{"formula": "aluminum nitride", "sg": "P6₃mc", "case": "wurtzite-type, uniaxial tension along [21̄1̄0] superimposed on a constant 8 GPa hydrostatic pressure, other stresses relaxed, stress and strain excluding the hydrostatic preload", "xc": "r2SCAN meta-GGA", "transverse strain along [0001] at 13.8% tensile strain [%]": -5.1, "transverse strain along [0001] at 14.4% tensile strain [%]": -5.7, "transverse strain along [0001] at 14.7% tensile strain [%]": -6.3}
{"formula": "silicon", "sg": "Fd3̄m", "case": "under [111] uniaxial tensile stress", "xc": "r2SCAN meta-GGA", "transverse strain along [11̄0] at 15% tensile strain [%]": -1.5, "transverse strain along [11̄0] at 17.5% tensile strain [%]": -1.6, "transverse strain along [11̄0] at 20% tensile strain [%]": -1.7, "transverse strain along [11̄0] at 22.5% tensile strain [%]": -1.8}